Pt₃Pr₇ (P6₃mc) / r2SCAN / Drude plasma frequency in the a direction 1.8 eV / plasma frequency ωp along c 2.0 eV
BiAgPd₂ (Fm3̄m) / r2SCAN / unscreened plasma frequency 5.9 eV / r.m.s. band velocity at the Fermi level 0.84 ×10⁶ m/s / total density of states at EF (spin up + spin down) 0.34 per eV per atom / electron–phonon coupling constant λ 0.60 / electron-phonon coupling parameter for transport 0.71 / energy below which phonons contribute 50% of the transport coupling constant λtr 5.4 meV
CrB-type NiHf / r2SCAN / unscreened plasma frequency 3.9 eV / r.m.s. band velocity at the Fermi level 0.42 ×10⁶ m/s / logarithmic moment ωln of the Eliashberg function 11 meV / λ-weighted rms phonon frequency √⟨ω²⟩ 15 meV / λ⟨ω²⟩ 80 meV² / energy below which phonons contribute 50% of the EPC constant λ 12 meV
CaLaPt2 (Amm2) / r2SCAN / unscreened plasma frequency 4.0 eV / r.m.s. band velocity at the Fermi level 0.55 ×10⁶ m/s / total density of states at EF (spin up + spin down) 0.49 per eV per atom / electron–phonon coupling constant λ 0.28 / electron-phonon coupling parameter for transport 0.27 / energy below which phonons contribute 50% of the transport coupling constant λtr 9.6 meV
Al₄ZrHf (F4̄3m) / PBEsol+SOC / unscreened plasma frequency 1.5 eV / r.m.s. band velocity at the Fermi level 0.27 ×10⁶ m/s / total density of states at EF (spin up + spin down) 0.22 per eV per atom / electron–phonon coupling constant λ 0.08 / electron-phonon coupling parameter for transport 0.10 / energy below which phonons contribute 50% of the transport coupling constant λtr 19 meV
LaRhSi3 (I4mm) / r2SCAN / Drude plasma frequency in the a direction 4.4 eV / plasma frequency ωp along c 4.0 eV
PaAs (Fm-3m) / PBEsol+SOC / unscreened plasma frequency 2.5 eV / r.m.s. band velocity at the Fermi level 0.19 ×10⁶ m/s / logarithmic moment ωln of the Eliashberg function 11 meV / λ-weighted rms phonon frequency √⟨ω²⟩ 15 meV / λ⟨ω²⟩ 19 meV² / energy below which phonons contribute 50% of the EPC constant λ 12 meV
A15 BiNb₃ / PBEsol+SOC / unscreened plasma frequency 2.2 eV / r.m.s. band velocity at the Fermi level 0.32 ×10⁶ m/s / total density of states at EF (spin up + spin down) 0.34 per eV per atom / electron–phonon coupling constant λ 0.40 / electron-phonon coupling parameter for transport 0.39 / energy below which phonons contribute 50% of the transport coupling constant λtr 20 meV
Ni₈Ge (I4/mmm) / PBEsol / ωp for majority-spin electrons 4.0 eV / majority-spin density of states at the Fermi level 0.27 per eV per atom / EPC constant λ (majority spin) 0.087 / transport EPC parameter in the majority spin channel 0.10 / ħω_p (minority spin) 3.2 eV / N(EF) for minority spin 0.84 per eV per atom
MoW (Cmmm) / r2SCAN / unscreened plasma frequency 7.9 eV / r.m.s. band velocity at the Fermi level 0.91 ×10⁶ m/s / total density of states at EF (spin up + spin down) 0.46 per eV per atom / electron–phonon coupling constant λ 0.33 / electron-phonon coupling parameter for transport 0.32 / energy below which phonons contribute 50% of the transport coupling constant λtr 22 meV
Ru₂YP₂ (I4/mmm) / r2SCAN / unscreened plasma frequency 4.3 eV / r.m.s. band velocity at the Fermi level 0.54 ×10⁶ m/s / total density of states at EF (spin up + spin down) 0.38 per eV per atom / electron–phonon coupling constant λ 0.40 / electron-phonon coupling parameter for transport 0.36 / energy below which phonons contribute 50% of the transport coupling constant λtr 19 meV
Ni₄ErAs₂ (P4₂/mnm) / r2SCAN / unscreened plasma frequency 2.9 eV / r.m.s. band velocity at the Fermi level 0.27 ×10⁶ m/s / logarithmic moment ωln of the Eliashberg function 17 meV / λ-weighted rms phonon frequency √⟨ω²⟩ 20 meV / λ⟨ω²⟩ 94 meV² / energy below which phonons contribute 50% of the EPC constant λ 18 meV
MoW₃ (P2/m) / PBEsol+SOC / unscreened plasma frequency 7.2 eV / r.m.s. band velocity at the Fermi level 0.84 ×10⁶ m/s / total density of states at EF (spin up + spin down) 0.44 per eV per atom / electron–phonon coupling constant λ 0.29 / electron-phonon coupling parameter for transport 0.28 / energy below which phonons contribute 50% of the transport coupling constant λtr 21 meV
InCuPt₂ (P4/mmm) / r2SCAN / unscreened plasma frequency 5.2 eV / r.m.s. band velocity at the Fermi level 0.79 ×10⁶ m/s / logarithmic moment ωln of the Eliashberg function 11 meV / λ-weighted rms phonon frequency √⟨ω²⟩ 13 meV / λ⟨ω²⟩ 27 meV² / energy below which phonons contribute 50% of the EPC constant λ 11 meV
Mo2C (R-3m) / r2SCAN / Drude plasma frequency in the a direction 6.5 eV / plasma frequency ωp along c 5.3 eV
PtCaSi (P2₁3) / PBEsol+SOC / unscreened plasma frequency 2.7 eV / r.m.s. band velocity at the Fermi level 0.55 ×10⁶ m/s / logarithmic moment ωln of the Eliashberg function 13 meV / λ-weighted rms phonon frequency √⟨ω²⟩ 21 meV / λ⟨ω²⟩ 99 meV² / energy below which phonons contribute 50% of the EPC constant λ 13 meV